DFT results

Task: estimate the DFT-r2SCAN result for the (02-21) surface of HfAl2Ge2 in P-3m1.
Answer: WF 4.3 eV

Task: estimate the DFT-r2SCAN result for the GaNi2Si2(110) surface in I4/mmm (no spin).
Answer: WF 4.4 eV